Calculated properties

Crystal; System; Method; Remark; Electronic energy of reaction [eV]; Δ_rG at 200 °C, p_i = 1 bar for every gas [eV]; Δ_rG at 300 °C, p_i = 1 bar for every gas [eV]; Δ_rG at 400 °C, p_i = 1 bar for every gas [eV]
reaction Rh(EtCp)(chd)(g) + 2 HCHO(g) → Rh(s) + C6H6(g) + 7/2 C2H2(g) + 2 CO(g) + 4 H2(g); chd: 1,3-cyclohexadiene; rev-vdW-DF2; this method missed its lab check, putting depositions too far uphill; 9.24; 2.93; 1.84; 0.74
reaction 16/3 RuAl(s) + [RuCl2(CO)3]2(g) → 2 Al2O3(s) + 4/3 AlCl3(s) + 22/3 Ru(s) + 6 C(s); -; rev-vdW-DF2; this method missed its lab check, putting depositions too far uphill; -20.79; -18.27; -17.77; -17.25
the reaction Co(tmeda)Cl2(g) + 2 SiH3CH3(g) → CoSi2(s) + tmeda(g) + C2H4(g) + 3 H2(g) + 2 HCl(g); tmeda: tetramethylethylenediamine; rev-vdW-DF2; this method missed its lab check, putting depositions too far uphill; 0.67; -1.87; -2.32; -2.78
reaction Ir(acac)3(g) + 24 H2O(g) → Ir(s) + 15 CO2(g) + 69/2 H2(g); acac: acetylacetonate; RPBE//rev-vdW-DF2; this method missed its lab check, putting depositions too far uphill; 10.07; -9.45; -12.19; -15.03